First-principles data

When the band of the torsion of OH bonded to Si (one mode per cell) at the reacting site before the step O-HfI3* + H → O-HfI2* + HI (earlier: HfI4 binds at O-H and loses I as HI) on α-cristobalite SiO2(101) surface with 4.9 single silanol groups per nm² (cell area 1.6 nm²) is calculated with DFT-PBEsol (remark: such values missed their lab check in r2SCAN+rVV10), the harmonic wavenumber is 477 cm-1.